{"compound": "Fr₂AsOF₅", "space_group": "I4mm", "method": "optB86b-vdW", "remark": "doubtful: it includes the strain energy of another functional's geometry", "energy of formation [eV/atom]": -2.42}